First-principles data

crystal & space group & system & method & remark & result \\
\hline
K$_4$GaBr$_5$ & I4, tetragonal & ε$_{biax}$ = +3% in the (001) plane, all other strains zero & r2SCAN & - & strain-induced change in total energy 7.283 meV per atom; mean in-plane stress (negative in compression) 1.007 GPa \\
AcRhH$_6$ & R$\bar{3}$m, rhombohedral & -2% (0001) biaxial strain & r2SCAN & - & strain-induced change in total energy 3.779 meV per atom; mean in-plane stress (negative in compression) -3.055 GPa \\
AuSiAs & R3m, rhombohedral & +3% strain along the [11$\bar{2}$0] axis, no transverse cell relaxation & PBEsol & - & strain-induced change in total energy 6.012 meV per atom; uniaxial stress (tension positive) 2.805 GPa \\
rutile SnO$_2$ & - & +2.4% [001] uniaxial strain & PBEsol & - & strain-induced change in total energy 6.128 meV per atom; uniaxial stress (tension positive) 6.660 GPa \\
AlB$_2$PAs$_2$ & Imm2, orthorhombic & -2% [010] uniaxial strain & r2SCAN & - & strain-induced change in total energy 4.747 meV per atom; uniaxial stress (tension positive) -4.812 GPa \\
ordered Sn$_{0.125}$Ge$_{0.125}$Si$_{0.75}$ & Pm, monoclinic & applied [100]–[001] shear of +2.25% & r2SCAN+SOC & - & strain-induced change in total energy 1.598 meV per atom; shear stress τ 1.033 GPa \\
hexagonal YSi$_2$ & - & +1.2% [1$\bar{1}$00] uniaxial strain & SCAN+rVV10 & doubtful & strain-induced change in total energy -3.353 meV per atom \\
ordered Mg$_{0.5}$Zn$_{0.5}$Te & I$\bar{4}$2d, tetragonal & +1% (110) biaxial strain & SG4 & - & strain-induced change in total energy 1.224 meV per atom; mean in-plane stress (negative in compression) 0.680 GPa \\
AgHg$_2$GaS$_4$ & I$\bar{4}$2m, tetragonal & +2% (001) biaxial strain & LDA & - & strain-induced change in total energy 3.012 meV per atom; mean in-plane stress (negative in compression) 1.063 GPa \\
ordered Ge$_{0.375}$Si$_{0.625}$ & P$\bar{4}$m2, tetragonal & +1.2% (110) biaxial strain & rev-vdW-DF2 & - & strain-induced change in total energy 2.785 meV per atom; mean in-plane stress (negative in compression) 1.708 GPa \\
GaAl3Sb3As & Pmm2 & +0.75% biaxial strain in the (100) plane & SevenNet-l3i5 (machine-learned potential) & - & strain-induced change in total energy 0.868 meV per atom; mean in-plane stress (negative in compression) 0.644 GPa \\
In$_2$Al$_4$P$_3$As$_3$ & P3m1, trigonal & +2% (0001) biaxial strain & PET-OMAD-S (machine-learned potential) & - & strain-induced change in total energy 8.172 meV per atom; mean in-plane stress (negative in compression) 2.727 GPa \\
ordered CaS$_{0.5}$Se$_{0.5}$ & R$\bar{3}$m, rhombohedral & +1.5% (0001) biaxial strain & r2SCAN & - & strain-induced change in total energy 3.539 meV per atom; mean in-plane stress (negative in compression) 1.585 GPa \\
MgBi$_2$HfO$_6$ & R3, rhombohedral & applied [11$\bar{2}$0]–[0001] shear of +1.5% & SevenNet-0 (machine-learned potential) & - & strain-induced change in total energy 0.372 meV per atom; shear stress τ 0.572 GPa \\
Mg3Cd3Se2Te4 & P3m1 & -1% biaxial strain in the (0001) plane & r2SCAN & - & strain-induced change in total energy 1.463 meV per atom; mean in-plane stress (negative in compression) -0.742 GPa \\
CsRbK2Au2Sb2 & Pm & -1.5% biaxial strain in the (001) plane, other dimensions held & r2SCAN & - & strain-induced change in total energy 1.880 meV per atom; mean in-plane stress (negative in compression) -0.560 GPa \\
ferroelectric orthorhombic ZrO$_2$ & - & applied [001]–[010] shear of +1.2% & PET-OMAD-S (machine-learned potential) & - & strain-induced change in total energy 0.412 meV per atom; shear stress τ 0.984 GPa \\
zinc-blende BP & F-43m & +1.5% shear strain between [110] and [001] & SevenNet-0 (machine-learned potential) & - & strain-induced change in total energy 0.728 meV per atom; shear stress τ 1.337 GPa \\
InGa$_2$BSb$_4$ & Pm, monoclinic & +3% (001) biaxial strain & MACE-MPA-0 (machine-learned potential) & - & strain-induced change in total energy 13.66 meV per atom; mean in-plane stress (negative in compression) 2.514 GPa \\
MgHf$_3$N$_4$ & Pm$\bar{3}$m, cubic & applied [001]–[110] shear of +1.2% & PET-OMAD-S (machine-learned potential) & - & strain-induced change in total energy 0.789 meV per atom; shear stress τ 1.885 GPa \\
BeZnTe$_2$ & P$\bar{4}$m2, tetragonal & +1.5% [001] uniaxial strain & PBEsol & - & strain-induced change in total energy 0.915 meV per atom; uniaxial stress (tension positive) 0.894 GPa \\
AgAlS$_2$ & P3m1, trigonal & applied [0001]–[11$\bar{2}$0] shear of +2.25% & PBEsol+D3(BJ) & - & strain-induced change in total energy 0.362 meV per atom; shear stress τ 0.297 GPa \\
NiCu$_3$In$_2$ & P$\bar{3}$m1, trigonal & -1.2% (10$\bar{1}$0) biaxial strain & MACE-MPA-0 (machine-learned potential) & - & strain-induced change in total energy 1.199 meV per atom; mean in-plane stress (negative in compression) -0.789 GPa \\
NaIrTe$_2$ & P6$_3$/mmc, hexagonal & -1.5% (0001) biaxial strain & MS1 & - & strain-induced change in total energy 5.287 meV per atom; mean in-plane stress (negative in compression) -2.113 GPa \\
delta-GaSe & P6$_3$mc, hexagonal & +1% [11$\bar{2}$0] uniaxial strain & PBEsol+D3 & - & strain-induced change in total energy 0.561 meV per atom; uniaxial stress (tension positive) 0.856 GPa \\
ordered CsCuClI$_{0.5}$Br$_{0.5}$ & Amm2, orthorhombic & +4.5% [001] uniaxial strain & optPBE-vdW & - & strain-induced change in total energy 2.814 meV per atom; uniaxial stress (tension positive) 0.648 GPa \\
Mg$_5$ZnS$_2$Te$_4$ & P3m1, trigonal & +1.2% (0001) biaxial strain & AM05 & - & strain-induced change in total energy 1.941 meV per atom; mean in-plane stress (negative in compression) 0.884 GPa \\
SnS & Pnma, orthorhombic & +2.4% strain along the [001] axis, no transverse cell relaxation & PBEsol & - & strain-induced change in total energy 1.382 meV per atom; uniaxial stress (tension positive) 0.957 GPa \\
Sc$_3$CoIn$_2$ & P4/mmm, tetragonal & ε$_{biax}$ = +2.4% in the (110) plane, all other strains zero & r2SCAN & doubtful & strain-induced change in total energy 13.38 meV per atom \\
La$_4$Se$_3$SCl$_4$ & Pm, monoclinic & +1.2% (001) biaxial strain & PET-OMat-S (machine-learned potential) & - & strain-induced change in total energy 2.159 meV per atom; mean in-plane stress (negative in compression) 1.131 GPa \\
MgGeN$_2$ & P3m1, trigonal & -3% [0001] uniaxial strain & PET-MAD-S 1.6 (machine-learned potential) & - & strain-induced change in total energy 10.06 meV per atom; uniaxial stress (tension positive) -8.719 GPa \\
ZrGeO$_4$ & Cmmm, orthorhombic & -0.75% (001) biaxial strain & SG4 & - & strain-induced change in total energy 1.634 meV per atom; mean in-plane stress (negative in compression) -2.823 GPa \\